HSE06+D3 gives B4O5N3H7 [P2_1, #4] a cell volume per atom of 9 Å³/atom. r2SCAN gives Pt4PdS5 [Cccm, #66] (temperature: 300) a c-axis lattice thermal conductivity at room temperature from the Boltzmann transport equation with r2SCAN of 44.74 W/m·K. r²SCAN+rVV10 gives InSb2P3S12 [I-4, #82] a calculated Eg of 1.9 eV. r²SCAN+rVV10 gives ordered AgCu2TaTe0.5Se3.5 [Pm, #6] a rigidity modulus of 19 GPa and a Young's modulus of 47 GPa.